H-covered AlN(0001)-2×2 with N adatoms, neutral Sb atom on N's site, 1.00 nm² cell / r2SCAN+rVV10 / mean length of the Sb atom's bonds to the host (in the sixth atomic layer) 2.48 Å